First-principles data

## Na2LiRhH6 in P-3m1, No. 164, +1.6% equibiaxial strain in (0001)
HSE06 results
mean atomic volume: 12.0 Å³ per atom

## Ge2S3Te in Pmn2_1, No. 31
rVV10 results
mean atomic volume: 24.5 Å³ per atom